## periclase (magnesia), substitutional rhodium impurity at the magnesium site, spin magnetic moments of 1 and 2 μB in charge states 0 and -1, respectively
HSE06 results
remark: the carrier changes its orbital on the way; such barriers missed their lab check, and real ones can be far lower
classical electron capture barrier at charge 0 from the configuration coordinate diagram: 0.03 eV
non-radiative electron-capture barrier by Marcus theory, starting from charge state 0: 0.04 eV
ΔEb for h⁺ capture (Marcus), initial charge state -1: 1.29 eV

## clean NiAl(110) surface, ordered monolayer of the carboxylic acid C9H18O2 (R-COOH → RCOO* + ½ H2, R = octyl)
BEEF-vdW on rev-vdW-DF2 geometries results
remark: not checked against measurements; a small difference, which magnifies errors
reaction energy ΔEr per molecule inserted into the monolayer (from 3.46 to 4.33 molecules/nm², negative if downhill): -2.0 eV

## amorphous InZnO_x (In/Zn = 1/2), In atom (bonded to 5 O and 1 H; to 5 O without the defect; 1.89 Å from the defect) at interstitial H (charge -1; as H on metal; nearest metals Zn at 1.8 Å, In at 1.9 Å, In at 2.3 Å, Zn at 2.8 Å and Zn at 3.2 Å)
r²SCAN results
remark: such values missed their lab check, which had only other elements; a learned potential made the glass; usually not the lowest form at this charge; includes a lasting rearrangement of the glass
¹¹⁵In NQCC (C_Q): 242 MHz
asymmetry parameter η of the electric field gradient tensor: 0.85

## monoclinic hafnia, copper interstitial defect, in the q = +1 charge state
HSE06 results
remark: rough, as an atom is too loosely held to be harmonic
bond-stretching force constant k between Cu and its nearest O neighbor: 8.9 eV/Å²
radial Cu–O force constant kr (2nd closest neighbouring O atom): 7.4 eV/Å²
Cu–O bond-stretching force constant k (3rd closest O atom): 5.2 eV/Å²
Cu–O stretching force constant for the 4th nearest O atom: -0.2 eV/Å²
Cu–O stretching force constant for the 5th nearest O atom: -0.2 eV/Å²
Cu–O stretching force constant for the 6th nearest O atom: 0.3 eV/Å²

## gallium antimonide (GaSb) (F-43m), interstitial hydrogen at the 30° Shockley partial with an gallium core, Burgers vector 1/6⟨112⟩, line along ⟨110⟩, glide plane (111), core structure: glide set, with its core atoms paired along the line, one defect per 17.3 Å of line
r²SCAN results
remark: this method missed its lab check in Si; includes the potential of a charged line, which depends on the cell
Eb to the dislocation (Eb > 0 attractive), EF − E_VBM = 0.09 eV: 1.31 eV
Eb to the dislocation (Eb > 0 attractive), EF − E_VBM = 0.36 eV: 1.20 eV

## (101)-oriented α-cristobalite SiO2 with a single-silanol surface concentration of 4.9 × 10¹⁴ cm⁻², C atom (in C6H13O3V; bonded to H, O and 2 C) of the adsorbed product of the step O-VO(OiPr)2* + H → O-VO(OiPr)(OCMe2)* + H2 (earlier: VO(OiPr)3 binds at O-H and loses OiPr as iPrOH), θ = 0.61 nm⁻²
r2SCAN ΔSCF on r2SCAN+rVV10 geometries results
remark: not checked against measurements; the product may have lower forms
core-level C 1s binding-energy shift (relative to C bonded to H, O and 2 C in gaseous VO(OiPr)3): -0.45 eV
initial-state part of the C 1s shift (relative to C bonded to H, O and 2 C in gaseous VO(OiPr)3): 0.08 eV
final-state (screening) part of the C 1s shift (relative to C bonded to H, O and 2 C in gaseous VO(OiPr)3): -0.53 eV

## hydroxyl-covered anatase TiO2(001) with a terminal OH density of 4.7 × 10¹⁴ cm⁻², C atom (bonded to 2 H, N and C) of intact adsorbed BuNH2, θ = 0.78 nm⁻²
r2SCAN ΔSCF on r2SCAN+rVV10 geometries results
remark: the real surface's full reconstruction is left out; at best metastable, as a reacted form is lower
C 1s BE (vs. E_vac of the adsorbate-free surface, one-point calibration to experiment): 291.42 eV

## one Se atom on free-standing graphene with a trivacancy
HSE06-D3(BJ) on r2SCAN+rVV10 geometries results
remark: barely checked against measurements
Eb (most stable site, vs. free atom, positive when bound): 5.41 eV

## theta-aluminum oxide, substitutional fluorine impurity at the oxygen site next to a hydrogen interstitial defect, charge +1, spin 1/2, on the O site with 3 Al at a mean 1.83 Å, about C1 symmetry, nucleus: F with 3 Al at 1.86 to 2.13 Å, part of the defect, 2.19 Å from the atom with the most spin
HSE06 results
remark: this charge is never the stable one
spin density integrated over the atom's Voronoi cell: 0.029 electrons
s-orbital spin population in the atom's PAW sphere: 0.004 electrons
site-projected net spin of p character (PAW sphere): 0.018 electrons

## Mo (Im-3m), Au on Mo's site at the ⟨100⟩ edge dislocation, Burgers vector ⟨100⟩, line along ⟨011⟩, glide plane (011), one defect per 8.9 Å of line
GGA-PBEsol results
remark: the same calculation in r2SCAN missed its lab check in other metals
defect–dislocation binding energy, positive for attraction: 1.59 eV

## O-adsorbed Ag(111) (θ = 3.5 O/nm², initially adsorbate-free surface), reaction 1/2 O2(g) → O(surface), 0.86 nm² surface cell
rev-vdW-DF2//r2SCAN+rVV10 results
remark: r2SCAN+rVV10 missed its lab check
mean reaction energy between zero coverage and this coverage: -0.49 eV
average reaction energy from 1.2 per nm² to this coverage: -0.48 eV

## CN on Al/Ir-terminated IrAl(110) with 15.6 preadsorbed Al atoms/nm², surface cell area 1.02 nm²
optB88-vdW//rev-vdW-DF2 results
remark: the same calculation in rev-vdW-DF2 missed its lab check on clean surfaces; the surface itself rearranges
formation energy E_f with respect to gaseous CH4, NH3 and H2: 2.33 eV
weakening of adsorption relative to the clean surface (positive if weaker): 0.27 eV

## diamond-cubic germanium (Fd-3m), sulfur at a substitutional site next to a fluorine interstitial defect, lowest-energy structure taken separately for each charge
HSE06 results
(+1/-1) charge transition level above the VBM at -1.5% hydrostatic volume change: 0.716 eV
defect level (+1/-1) above Ev with -2% biaxial strain in the (001) plane, in the energetically preferred orientation: 0.565 eV
defect level E(+1/-1) − Ev in the most stable orientation, uniaxially stressed along [110] to -1% strain: 0.618 eV

## interstitial boron impurity just beneath the (10-11) face of ruthenium, 1.5 × 10¹⁴ B atoms/cm², most stable position down to a depth of 2.15 Å
r2SCAN+rVV10 on rescaled rev-vdW-DF2 geometries results
remark: the same calculation in rev-vdW-DF2 missed its lab check on pure metals; a host atom moved far off its site
energy of absorption per B atom from BH3 gas with release of 3/2 H2 gas (negative if exothermic): -0.81 eV
E − E(B on surface): 1.55 eV

## GeF3-NHGe(OH)3 + HF reaction in water (Ge–N cleavage, cluster model of an oxidized Ge nitride surface), 3 additional explicit waters, etchant concentration 1 mol/L, associative mechanism, alternative to the lowest-energy path located
ωB97M-V/SMD//B3LYP-D4 results
remark: this method missed its lab check
Gibbs free energy barrier at 25 °C (largest rise from the reactants or any preceding minimum): 57.0 kJ mol⁻¹

## THF-loss channel leading to LaCl3⁻ in gas-phase DEA to LaCl3·THF, thf: tetrahydrofuran
ωB97M-V//ωB97X-D3(BJ) results
remark: not checked against measurements
0 K thermochemical limit for the reaction: 0.02 eV